At the HISS level, an As dangling bond (backed by two Ga) with O in place of the As near the interface of Al2O3 on As-terminated GaAs(001) (d = 0.7 Å into GaAs, interface 1: upper As-term. GaAs(001)/Al2O3) (remark: one site in one model; one charge is only metastable; the defect moves or rebonds away from this site; the carrier is trapped on other atoms nearby; its depth differs with its charge; the same calculation in HSE06 missed its lab check) shows a (+2/+1) charge transition level above the VBM of GaAs of -0.90 eV.